Simulation summary

At the r2SCAN+rVV10 level, Al(111) on a Ni(111) substrate shows a W_sep of 4.01 J/m², a shortest interfacial contact distance of 2.24 Å and a junction contact potential of -0.85 eV.